When a (10-10)-oriented Ga2AlSb3 surface (space group P63mc, No. 186) (3.7 Å thick film) is calculated with HISS+SOC (remark: doubtful: it includes the strain energy of another functional's geometry), the surface energy is 0.46 J/m².

We ran SevenNet-0 (machine-learned potential) on the W_Ti defect (site 2 of 2) in Ti3CrN4 (space group Pmmm, No. 47) (1 out of 12) and found that its substitution energy is 3.09 eV.

We ran r2SCAN on the Au_Ir defect (site 1 of 2) in Ir3Co11 (space group P-6m2, No. 187) (dopant: Au, 8.33%) (remark: doubtful: differences from other cells or methods may come from unequal k-meshes, smearings or other settings) and found that its density of states within about 0.4 eV of the Fermi level is 0.877 states/eV per atom, its spin polarisation near the Fermi level is -53.27 %, its net spin moment of the cell is 85.38 μB and its largest spin moment on one atom is 2.061 μB.

When the (10-11) surface of Mg6PtAg2 (space group P-3m1) (11.0 Å film) is calculated with WC, the density of states within about 0.2 eV of the Fermi level is 0.421 states/eV per atom.

We ran PBEsol+SOC on Co2AlSi2 (space group P-3m1, No. 164) and found that its density of states within about 0.4 eV of the Fermi level is 0.333 states/eV per atom.

When La2Ir2RhHg (space group C2/m, No. 12) is calculated with PET-MAD-S 1.6 (machine-learned potential), the energy of formation is -0.57 eV per atom.

We ran HISS on Ir2Rh3Pt2 (space group P-1, No. 2) and found that its volume is 13.9 Å³ per atom.

We ran r2SCAN on the Cd_Ag defect in SrMg4AgZn2 (space group R-3m, No. 166) (1 out of 4) and found that its density of states within about 0.4 eV of the Fermi level is 0.387 states/eV per atom.

We ran r2SCAN on IrCo2Ni (space group P4/mmm, No. 123) and found that its density of states within about 0.4 eV of the Fermi level is 0.837 states/eV per atom, its spin polarisation near the Fermi level is -41.72 % and its largest spin moment on one atom is 2.113 μB.

When the Si_As defect (next to 1 Ca, 3 Y and 2 Zr) in CaY2ZrAs4 (space group P2/m, No. 10) (1 out of 16) is calculated with SOGGA, the density of states within about 0.4 eV of the Fermi level is 0.261 states/eV per atom.

We ran HSE06 on P substituting for Se in K2SnSeTe (space group P-1) (1 in 6) (remark: doubtful) and found that its net spin moment of the cell is 0.000 μB and its largest spin moment on one atom is 0.000 μB.

We ran PBEsol on a (110)-oriented Nb5Ru surface (space group P4/mmm, No. 123) (6.8 Å thick film) and found that its calculated band gap is 0.00 eV.

When Y4Ga2O (space group I4/mmm, No. 139) is calculated with MACE-MPA-0 (machine-learned potential), the shear modulus (Hill average) is 37.39 GPa, the Young's modulus (Hill average) is 95.36 GPa, the elastic constant C11 is 139.4 GPa, the elastic constant C12 is 47.94 GPa, the elastic constant C13 is 45.75 GPa and the elastic constant C33 is 91.98 GPa.

We ran HSE06 on a (11-20)-oriented SrAuP surface (space group P-6m2, No. 187) (8.5 Å thick film) and found that its electron affinity is 2.94 eV.

We ran r2SCAN+SOC on the (11-20) surface of IrRh2Pt (space group R-3m) (8.1 Å film) (remark: doubtful: it includes the strain energy of another functional's geometry) and found that its surface energy is 2.61 J/m².

When the (11-20) surface of HfTa2NbN4 (space group P3m1) (4.5 Å film) is calculated with HSE06, the calculated band gap is 0.00 eV.

We ran LDA on Cd substituting for In in InGaF6 (space group R-3) (1 in 4) and found that its calculated widest gap near the Fermi level is 4.032 eV and its calculated gap between filled and empty levels is 0.000 eV.

We ran HSE06 on the (10-11) surface of Ge5Si (space group P-62m) (8.8 Å film, hydrogen-capped) and found that its calculated smallest direct gap is 2.137 eV and its surface energy relative to the bulk and H2 molecules is 0.341 J/m².

We ran GAM on Ga substituting for Fe in Zr3FeN (space group Cmcm) (1 in 6) (remark: doubtful: it includes the strain energy of another functional's geometry) and found that its substitution energy is -1.91 eV.

We ran MACE-MPA-0 (machine-learned potential) on V2Fe3Si (space group P63/mmc, No. 194) and found that its lowest optical phonon at the zone centre (negative if imaginary) is 67.61 cm⁻¹.

When Mg2Zn3Al2 (space group C2/m, No. 12) is calculated with PBEsol+D3(BJ) (remark: doubtful: it includes the strain energy of another functional's geometry), the energy of formation is 0.01 eV per atom.

We ran LDA on a (100)-oriented ordered ZnS0.2Se0.4Te0.4 surface (space group I-4m2, No. 119) (6.1 Å thick film) and found that its calculated smallest direct gap is 1.565 eV.

We ran PBEsol on Co3AgPd2Sb6 (space group R-3) and found that its volume is 18.5 Å³ per atom.

When Sn2GeSe3 (space group P3m1, No. 156) is calculated with PET-OMAD-S (machine-learned potential), the volume is 24.7 Å³ per atom.